DFT results

We ran SG4 on the Au6Ag5Cu (001) surface (Immm) (slab thickness = 6.1 Å) (remark: doubtful) and found that its density of states within about 0.2 eV of the Fermi level is 0.361 states/eV per atom.

We ran r2SCAN meta-GGA on TiCo2Al2 (R3m) and found that its density of states within about 0.2 eV of the Fermi level is 0.876 states/eV per atom, its spin polarisation near the Fermi level is -32.59 % and its largest spin moment on one atom is 1.077 μB.